DFT results

Q: What does DFT (PBEsol) give for V2Mo in Fmmm?
A: The bulk modulus K is 224 GPa.

Task: estimate the SevenNet-0 (machine-learned potential) result for ZnGaAlS2O2 in C2.
Answer: bulk modulus K 54 GPa